Calculated properties

DFT (r2SCAN) predicts that H at the Σ5 (001) twist grain boundary in fcc Cu (one solute atom per 0.64 nm²) (remark: not checked against measurements) has a free-surface segregation energy from an interstitial site in bulk Cu (negative if bound) (solute at its most stable site on either fracture surface) of -0.67 eV.